First-principles data

Within PBEsol, Na2AcYTe2S2 (space group P2/m) is found to have a shear modulus (VRH average) of 20.32 GPa, an aggregate Young's modulus Y (VRH) of 50.43 GPa, a frequency of the highest optical mode at Γ in the computed cell of 231.2 1/cm, a ν_H of 0.241, a polycrystalline longitudinal sound velocity of 3.535 km s⁻¹ and a polycrystalline shear wave velocity of 2.065 km s⁻¹. Within r2SCAN, Sc4PAsBi2 (space group P2/m) (at 0.5 GPa) is found to have a volume per atom of 22.9 Å³/atom. Within r2SCAN, Ni8Sn (space group I4/mmm) (-1.5% biaxial strain in the (001) plane) is found to have a volume per atom of 11.3 Å³/atom. the Co-Sn-Pb compound Co2Sn3Pb (space group Fmm2) was studied in HSE06, where its theoretical band-gap energy equals 0.00 eV. Within PBEsol, B5N3As2 (space group Imm2) (on the lattice of B5N3P2) is found to have a density of states N(E) averaged over approximately E_F ± 0.2 eV of 0.040 states/eV per atom. Sb4Te4SeS (space group P2/m) was studied in LDA, where its lowest optical-branch frequency at the BZ center (negative for an imaginary mode) equals 48.32 1/cm. BaNi4O8 (barium nickel oxide) (space group R-3m) was studied in HSE06, where its net magnetic moment μ equals 0.15 Bohr magnetons per atom. ReFeB2 (rhenium iron boride) (space group Amm2) (on the lattice of MnFeB2) was studied in r2SCAN, where its lowest optical-branch frequency at the BZ center (negative for an imaginary mode) equals 204.1 1/cm.